DFT results

compound	space group	theory	remark	result
(0 1 0) LiBa4Ta3N8 surface	P2_1/c	r²SCAN	may be polar	specific surface energy 1.00 J m-2
Y3ZrTiPt3	P-31m	r²SCAN	the magnetic order is undecided	largest atomic magnetic moment 0.82 μB; magnetisation μ0M 0.00 T; Fermi-level spin polarization magnitude 0.00 %; magnetic energy difference ΔE = E_other − EFM (lowest-energy other order) -3.2 meV per magnetic atom